DFT results

| Compound | Symmetry | System | Method | Remark | Result |
|---|---|---|---|---|---|
| Ru<sub>3</sub>Pt<sub>2</sub> | I4/mmm | - | DFT-PBEsol | - | density of states within about 0.4 eV of the Fermi energy 1.074 states/eV per atom |
| Hf<sub>4</sub>ZnGaN<sub>2</sub> | P-6m2 | neutral Hf vacancy (VHf) (site 2 of 2), 32-atom cell | hybrid DFT (HSE06) | - | density of states within about 0.4 eV of the Fermi energy 0.299 states/eV per atom |
| PtNi3Si2 | P4mm | Ge substituting for Si (next to 5 Ni and 4 Pt), 1 in 8 | optB86b-vdW | - | density of states within about 0.4 eV of the Fermi energy 0.256 states/eV per atom |
| NbMo5PtAg | Pmm2 | neutral Mo vacancy (site 3 of 3), 32-atom cell | r2SCAN+rVV10+SOC | - | density of states within about 0.4 eV of the Fermi energy 0.913 states/eV per atom |
| NbSn<sub>2</sub>Se<sub>6</sub> | C2/m | - | r2SCAN+D3(BJ)-ATM | - | density of states within about 0.4 eV of the Fermi energy 0.278 states/eV per atom |
| La<sub>2</sub>PdCu<sub>3</sub>Sn<sub>4</sub> | C222 | substitutional Sb on the Sn site (SbSn) (site 2 of 3), 1 in 12 | hybrid DFT (HSE06) | - | density of states within about 0.4 eV of the Fermi energy 0.346 states/eV per atom |
| MoReS<sub>2</sub>Te<sub>2</sub> | Cm | - | SOGGA11 | - | density of states within about 0.4 eV of the Fermi energy 0.246 states/eV per atom |
| Ag<sub>2</sub>CuSiS<sub>4</sub> | I-4 | - | rMS-RPBEl | doubtful: the average over energy may be far from the value at the Fermi level itself, and can even change the other way | density of states within about 0.4 eV of the Fermi energy 0.576 states/eV per atom |
| BaAg<sub>2</sub>Bi<sub>2</sub> | Cmme | substitutional In on the Bi site (InBi) (5-fold site), 1 in 12 | hybrid DFT (HSE06) | doubtful | density of states within about 0.4 eV of the Fermi energy 0.276 states/eV per atom |
| SrCuMnSe<sub>3</sub> | P2<sub>1</sub>/m | - | DFT (r2SCAN) | - | density of states within about 0.4 eV of the Fermi energy 0.455 states/eV per atom; spin polarization around the Fermi energy 74.23 %; largest local spin magnetic moment μ<sub>spin</sub> 4.157 Bohr magnetons |
| Rh2PdZn9 | P4/mmm | neutral Zn vacancy (site 4 of 4), 48-atom cell | HSEsol | - | density of states within about 0.4 eV of the Fermi energy 0.326 states/eV per atom |
| ScHfAg | Pnma | - | DFT (r2SCAN) | - | density of states within about 0.4 eV of the Fermi energy 1.006 states/eV per atom |
| Hf<sub>4</sub>Ti<sub>3</sub>N<sub>7</sub> | R3m | - | TASK | - | density of states within about 0.4 eV of the Fermi energy 0.337 states/eV per atom |
| AgCu4Al3 | Pmma | neutral B interstitial, 32-atom cell | r2SCAN+SOC | - | density of states within about 0.4 eV of the Fermi energy 0.206 states/eV per atom |
| Mo<sub>3</sub>Ir | Pm-3n | - | vdW-DF2 | - | density of states within about 0.4 eV of the Fermi energy 1.135 states/eV per atom |
| D019 Ti3Sn | P63/mmc | Ag substituting for Sn, 16.7% Ag | DFT-PBEsol | doubtful: the average over energy may be far from the value at the Fermi level itself, and can even change the other way | density of states within about 0.4 eV of the Fermi energy 1.199 states/eV per atom |